1. gas-phase reaction Pd(allyl)2 → Pd(allyl) + allyl: a collision-limit estimate on r2SCAN-D4//PBE0-D3(BJ) (remark: not checked against measurements) upper limit of log10 k∞ (k∞ in s⁻¹) at 200 °C -11.9, upper limit of log10 k∞ (k∞ in s⁻¹) at 300 °C -6.3, upper limit of log10 k∞ (k∞ in s⁻¹) at 400 °C -2.3
2. the gas-phase reaction [Al(OH)3]2 → 2 Al(OH)3: a collision-limit estimate on PBE0-D3(BJ) (remark: not checked against measurements) upper limit of log10 k∞ (k∞ in s⁻¹) at 200 °C -8.4, upper limit of log10 k∞ (k∞ in s⁻¹) at 300 °C -3.8, upper limit of log10 k∞ (k∞ in s⁻¹) at 400 °C -0.6
3. gas-phase reaction SeHCl → SeH + Cl: a collision-limit estimate on CCSD(T)//PBE0-D3(BJ) (remark: not checked against measurements) upper limit of log10 k∞ (k∞ in s⁻¹) at 200 °C -10.9, upper limit of log10 k∞ (k∞ in s⁻¹) at 300 °C -6.3, upper limit of log10 k∞ (k∞ in s⁻¹) at 400 °C -3.1
4. gas-phase reaction MgH2 → MgH + H: a collision-limit estimate on PBE0-D3(BJ) (remark: not checked against measurements) upper limit of log10 k∞ (k∞ in s⁻¹) at 200 °C -13.9, upper limit of log10 k∞ (k∞ in s⁻¹) at 300 °C -8.6, upper limit of log10 k∞ (k∞ in s⁻¹) at 400 °C -4.8
5. gas-phase reaction Ru(CO)4(PF3) → Ru(CO)3(PF3) + CO: a collision-limit estimate on r2SCAN-D4//PBE0-D3(BJ) (remark: not checked against measurements) upper limit of log10 k∞ (k∞ in s⁻¹) at 200 °C 0.4, upper limit of log10 k∞ (k∞ in s⁻¹) at 300 °C 3.4, upper limit of log10 k∞ (k∞ in s⁻¹) at 400 °C 5.5
6. gas-phase reaction W(CO)5(SMe2) → W(CO)4(SMe2) + CO: a collision-limit estimate on PBE0-D3(BJ) (remark: not checked against measurements) upper limit of log10 k∞ (k∞ in s⁻¹) at 200 °C -2.3, upper limit of log10 k∞ (k∞ in s⁻¹) at 300 °C 1.2, upper limit of log10 k∞ (k∞ in s⁻¹) at 400 °C 3.7
7. gas-phase reaction FeCl3 → FeCl2 + Cl: a collision-limit estimate on ωB97M(2)//PBE0-D3(BJ) (remark: not checked against measurements) upper limit of log10 k∞ (k∞ in s⁻¹) at 200 °C -9.2, upper limit of log10 k∞ (k∞ in s⁻¹) at 300 °C -4.8, upper limit of log10 k∞ (k∞ in s⁻¹) at 400 °C -1.7
8. gas-phase reaction AuCl(PEt3) → AuCl + PEt3: a collision-limit estimate on PBE0-D3(BJ) (remark: not checked against measurements) upper limit of log10 k∞ (k∞ in s⁻¹) at 200 °C -15.9, upper limit of log10 k∞ (k∞ in s⁻¹) at 300 °C -9.9, upper limit of log10 k∞ (k∞ in s⁻¹) at 400 °C -5.7
9. gas-phase reaction La(tBu)Cl2 → LaCl2 + tBu: a collision-limit estimate on PBE0-D3(BJ) (remark: not checked against measurements) upper limit of log10 k∞ (k∞ in s⁻¹) at 200 °C -7.0, upper limit of log10 k∞ (k∞ in s⁻¹) at 300 °C -2.4, upper limit of log10 k∞ (k∞ in s⁻¹) at 400 °C 0.8
10. gas-phase reaction TaMe3 → TaMe2 + Me: a collision-limit estimate on ωB97M-V//PBE0-D3(BJ) (remark: not checked against measurements; spin-contaminated; a ground state's spin is unsure) upper limit of log10 k∞ (k∞ in s⁻¹) at 200 °C -16.8, upper limit of log10 k∞ (k∞ in s⁻¹) at 300 °C -10.9, upper limit of log10 k∞ (k∞ in s⁻¹) at 400 °C -6.7
11. gas-phase reaction MgCp(SMe) → MgCp + SMe: a collision-limit estimate on PBE0-D3(BJ) (remark: not checked against measurements) upper limit of log10 k∞ (k∞ in s⁻¹) at 200 °C -16.5, upper limit of log10 k∞ (k∞ in s⁻¹) at 300 °C -10.6, upper limit of log10 k∞ (k∞ in s⁻¹) at 400 °C -6.4
12. gas-phase reaction BEt → B + Et: a collision-limit estimate on r2SCAN-D4//PBE0-D3(BJ) (remark: not checked against measurements) upper limit of log10 k∞ (k∞ in s⁻¹) at 200 °C -20.7, upper limit of log10 k∞ (k∞ in s⁻¹) at 300 °C -14.1, upper limit of log10 k∞ (k∞ in s⁻¹) at 400 °C -9.4
13. gas-phase reaction [Ga(OH)3]2 → 2 Ga(OH)3: a collision-limit estimate on r2SCAN-D4//PBE0-D3(BJ) (remark: not checked against measurements) upper limit of log10 k∞ (k∞ in s⁻¹) at 200 °C -2.2, upper limit of log10 k∞ (k∞ in s⁻¹) at 300 °C 1.3, upper limit of log10 k∞ (k∞ in s⁻¹) at 400 °C 3.7
14. gas-phase reaction BCl2(acac) → BCl(acac) + Cl, acac: acetylacetonato: a collision-limit estimate on ωB97M-V//PBE0-D3(BJ) (remark: not checked against measurements) upper limit of log10 k∞ (k∞ in s⁻¹) at 200 °C -19.3, upper limit of log10 k∞ (k∞ in s⁻¹) at 300 °C -12.9, upper limit of log10 k∞ (k∞ in s⁻¹) at 400 °C -8.4
15. gas-phase reaction ReO3(OH) → ReO3 + OH: a collision-limit estimate on CCSD(T)//PBE0-D3(BJ) (remark: not checked against measurements) upper limit of log10 k∞ (k∞ in s⁻¹) at 200 °C -30.3, upper limit of log10 k∞ (k∞ in s⁻¹) at 300 °C -21.9, upper limit of log10 k∞ (k∞ in s⁻¹) at 400 °C -16.1
16. gas-phase reaction Mg(nPr)Cl → MgCl + nPr: a collision-limit estimate on ωB97M-V//PBE0-D3(BJ) (remark: not checked against measurements) upper limit of log10 k∞ (k∞ in s⁻¹) at 200 °C -9.5, upper limit of log10 k∞ (k∞ in s⁻¹) at 300 °C -4.7, upper limit of log10 k∞ (k∞ in s⁻¹) at 400 °C -1.3
17. gas-phase reaction ZrF(OMe)3 → Zr(OMe)3 + F: a collision-limit estimate on ωB97M-V//PBE0-D3(BJ) (remark: not checked against measurements) upper limit of log10 k∞ (k∞ in s⁻¹) at 200 °C -53.5, upper limit of log10 k∞ (k∞ in s⁻¹) at 300 °C -41.0, upper limit of log10 k∞ (k∞ in s⁻¹) at 400 °C -32.3
18. gas-phase reaction ZrBr → Zr + Br: a collision-limit estimate on CCSD(T)//PBE0-D3(BJ) (remark: not checked against measurements; spin-orbit coupling is treated only roughly; a ground state's spin is unsure) upper limit of log10 k∞ (k∞ in s⁻¹) at 200 °C -26.8, upper limit of log10 k∞ (k∞ in s⁻¹) at 300 °C -19.6, upper limit of log10 k∞ (k∞ in s⁻¹) at 400 °C -14.6
19. gas-phase reaction Sc(dmp)3 → Sc(dmp)2 + dmp, dmp: 3-dimethylaminopropyl: a collision-limit estimate on PBE0-D3(BJ) (remark: not checked against measurements; the functionals disagree widely) upper limit of log10 k∞ (k∞ in s⁻¹) at 200 °C -10.7, upper limit of log10 k∞ (k∞ in s⁻¹) at 300 °C -4.9, upper limit of log10 k∞ (k∞ in s⁻¹) at 400 °C -0.9
20. the gas-phase reaction AuBr → Au + Br: a collision-limit estimate on ωB97M(2)//PBE0-D3(BJ) (remark: not checked against measurements) upper limit of log10 k∞ (k∞ in s⁻¹) at 200 °C -13.8, upper limit of log10 k∞ (k∞ in s⁻¹) at 300 °C -8.8, upper limit of log10 k∞ (k∞ in s⁻¹) at 400 °C -5.4
21. the gas-phase reaction Hf(OMe)3(OiPr) → Hf(OMe)3 + OiPr: a collision-limit estimate on ωB97M-V//PBE0-D3(BJ) (remark: not checked against measurements) upper limit of log10 k∞ (k∞ in s⁻¹) at 200 °C -33.6, upper limit of log10 k∞ (k∞ in s⁻¹) at 300 °C -24.0, upper limit of log10 k∞ (k∞ in s⁻¹) at 400 °C -17.2
22. the gas-phase reaction GeH3(SH) → GeH3 + SH: a collision-limit estimate on ωB97M(2)//PBE0-D3(BJ) (remark: not checked against measurements) upper limit of log10 k∞ (k∞ in s⁻¹) at 200 °C -19.0, upper limit of log10 k∞ (k∞ in s⁻¹) at 300 °C -12.7, upper limit of log10 k∞ (k∞ in s⁻¹) at 400 °C -8.3
23. gas-phase reaction TaCl2(NMe2)3 → TaCl(NMe2)3 + Cl: a collision-limit estimate on ωB97M-V//PBE0-D3(BJ) (remark: not checked against measurements) upper limit of log10 k∞ (k∞ in s⁻¹) at 200 °C -26.7, upper limit of log10 k∞ (k∞ in s⁻¹) at 300 °C -19.1, upper limit of log10 k∞ (k∞ in s⁻¹) at 400 °C -13.8
24. gas-phase reaction AsCl3 → AsCl2 + Cl: a collision-limit estimate on PBE0-D3(BJ) (remark: not checked against measurements) upper limit of log10 k∞ (k∞ in s⁻¹) at 200 °C -16.9, upper limit of log10 k∞ (k∞ in s⁻¹) at 300 °C -11.0, upper limit of log10 k∞ (k∞ in s⁻¹) at 400 °C -6.8